HfZr3Ta2W2Si4 (Pm) was studied in r²SCAN, where its mean distance from Hf to its 4 nearest neighbours equals 2.767 Å and its mean distance from Zr to its 4 nearest neighbours equals 2.761 Å. Within r²SCAN, ordered Hf1.5Zr1.5PAs (Cm) is found to have a mean distance from Hf to its 4 nearest neighbours of 2.639 Å and a mean distance from Zr to its 4 nearest neighbours of 2.671 Å. Within r²SCAN, HfZr5P2As2 (Cm) is found to have a mean distance from Hf to its 4 nearest neighbours of 2.693 Å and a mean distance from Zr to its 4 nearest neighbours of 2.660 Å.